r²SCAN run on cubic Na₃SbS₄ finished: static k value = 14.6
r²SCAN run on tetragonal RuCuAl₄ [#123] finished: DOS within ~0.4 eV of EF = 0.351 states/eV per atom
GGA-PBE run on IrRh [Pmmm], (110) surface, 6.7 Å film finished: nearest-neighbor distance averaged over all atoms = 2.666 Å, film thickness t from the outermost nuclear positions = 4.357 Å, closest atom–atom distance = 2.659 Å
GGA-PBEsol run on KGeI3 [R3m] finished: mean atomic volume = 40.4 Å^3/atom
LDA run on 2H-SiC (10-10) [#186], 21.4 Å film with H-terminated surfaces finished: computed band gap = 2.34 eV; vs observed: bulk SiC (2H, P63mc): band gap 3.2 eV
HSEsol run on tetragonal ordered Hf₀.₂₅Zr₀.₅Ti₀.₂₅O₂ [#82], V_O× center (3-fold site), 24-atom supercell finished: computed width of the largest electronic gap close to EF = 2.993 eV, computed HOMO-LUMO energy gap ΔEHL = 1.438 eV
LDA run on tetragonal ordered In₀.₅Al₀.₅P (100) [#115], 14.0 Å thin film finished: ionization potential (IP) = 5.44 eV
PET-OMat-S (machine-learned potential) run on monoclinic ordered Sn₀.₄Ge₀.₆ [#8], Al_Ge center (site 6 of 6), 1/18 substitution finished: substitution energy E_sub = 0.17 eV